{"formula": "AgAlCl6Cs2(210) surface", "sg": "No. 225", "xc": "r2SCAN", "ionization energy [eV]": 6.23}
{"formula": "As2Mo2O12Sr(010) surface", "sg": "No. 14", "xc": "r2SCAN", "ionization energy [eV]": 7.97}